Calculated properties

We ran PBEsol on MgPtGa₃ [I4mm] and found that its formation energy from the elements is -0.41 eV per atom.
We ran r2SCAN on Pd2CuAl3 [P-3m1] and found that its formation energy from the elements is -0.69 eV per atom.
We ran r2SCAN on TaMo₂S₂Se₄ [P3m1] (remark: doubtful: it includes the strain energy of another functional's geometry) and found that its formation energy from the elements is -0.71 eV per atom.
We ran PET-OMat-S (machine-learned potential) on Co₂NiIn₂ [R3m] and found that its formation energy from the elements is 0.19 eV per atom.
When In₃AsO₄ [P6₃] is calculated with HSE06, the formation energy from the elements is -1.04 eV per atom.
We ran LDA on LiAgPb2I6 [R3] (remark: doubtful: it includes the strain energy of another functional's geometry) and found that its formation energy from the elements is -0.90 eV per atom.
We ran r2SCAN on Ba₂PtAl₂ [R-3m] and found that its formation energy from the elements is -0.64 eV per atom.
When Mg₂NiN₂ [C2/m] is calculated with r2SCAN+rVV10, the formation energy from the elements is -0.53 eV per atom.
When LiZr3 [P63/mmc] is calculated with PBEsol, the formation energy from the elements is 0.23 eV per atom.
When HfZrC [P3m1] is calculated with PBEsol, the formation energy from the elements is -0.66 eV per atom.
When CoAu₂In₂ [P3m1] is calculated with PET-OMat-S (machine-learned potential), the formation energy from the elements is -0.02 eV per atom.
We ran MACE-MPA-0 (machine-learned potential) on LiPdP [F-43m] and found that its formation energy from the elements is -0.50 eV per atom.